{"formula": "Fe_3 on clean RuO2(110)", "xc": "PBEsol", "remark": "the slab's magnetism may be an artefact; the same calculation in r2SCAN+rVV10 missed its lab check; reactions weren't searched for, so a lower one may exist", "energy of a form that breaks surface bonds, relative to the lowest intact form [eV]": -0.47}